transition-state theory on r2SCAN+rVV10 (no better than guessing on published processes) predicts that the initial uptake of bis(ethylcyclopentadienyl)ruthenium after the inhibitor diethyl disulfide (100 Pa; a layer with a one-molecule gap in each cell wherever it stays) on bare Ru(0001) versus methylated amorphous SiO2 (a model of SiOCH), with 2.8 Si-CH3 and 1.4 OH per nm² (precursor at 10 Pa) (remark: this method missed its lab check on sticking probabilities; first steps on ideal surfaces, not a film's selectivity; one patch of a glass that a learned potential made; the limits are for a further step that takes 1 s or no time; the slab may have a lower form; this approach missed its lab check on selectivity; uptake on Ru(0001) is rough; uptake on SiOCH may be too high) has a lower limit of log10 of the uptake rate on Ru(0001) over that on SiOCH (150 °C) of 18.8 and a upper limit of log10 of the uptake rate on Ru(0001) over that on SiOCH (150 °C) of 22.8.